Computed values

Calculations on the gas-phase dissociative electron attachment e⁻ + Ru(NH2)3 → Ru(NH2)2 + NH2⁻ with B2GP-PLYP-D3(BJ)//ωB97X-D3(BJ) (remark: not checked against measurements; a ground state's spin is unsure) yield a 0 K thermochemical threshold energy of 2.71 eV.